Calculated properties

DFT-r2SCAN gives interstitial Zn at the 90° Shockley partial in Si (Fd-3m) (Burgers vector 1/6⟨112⟩, line along ⟨110⟩, glide plane (111), core structure: glide set, with the single-period reconstruction, one defect per 15.4 Å of line) (remark: not checked against measurements) a charge transition level ε(+1/0) at the dislocation core, relative to the bulk VBM of 0.13 eV, a charge transition level ε(+2/+1) in the bulk, relative to the VBM of 0.03 eV and a charge transition level ε(+1/0) in the bulk, relative to the VBM of 0.40 eV. HSE06 on r2SCAN geometries gives Fe on Si's site at the C core of the basal 90° Shockley partial in SiC (P63mc) (4H polytype, Burgers vector 1/3⟨1-100⟩, line along ⟨11-20⟩, glide plane (0001), core structure: glide set, with the double-period reconstruction, one defect per 12.3 Å of line) (remark: not checked against measurements) a charge transition level ε(0/-1) in the bulk, relative to the VBM of 0.88 eV and a charge transition level ε(-1/-2) in the bulk, relative to the VBM of 2.86 eV. HSE06 on r2SCAN geometries gives Ti on Ga's site at the As core of the 90° Shockley partial in GaAs (gallium arsenide) (F$\bar{4}$3m, cubic) (Burgers vector 1/6⟨112⟩, line along ⟨110⟩, glide plane (111), core structure: glide set, with the double-period reconstruction, one defect per 16.0 Å of line) (remark: not checked against measurements; includes the potential of a charged line, which depends on the cell) a charge transition level ε(0/-1) at the dislocation core, relative to the bulk VBM of 0.38 eV and a charge transition level ε(-1/-2) at the dislocation core, relative to the bulk VBM of 0.73 eV. HSE06 on r2SCAN geometries gives As on Ga's site at the P core of the Lomer edge dislocation in GaP (gallium phosphide) (F$\bar{4}$3m, cubic) (Burgers vector 1/2⟨110⟩, line along ⟨110⟩, glide plane (001), core structure: 5/7 ring, one defect per 15.4 Å of line) (remark: not checked against measurements; the crystal between the cell's cores is strongly sheared) a charge transition level ε(0/-1) in the bulk, relative to the VBM of 2.19 eV.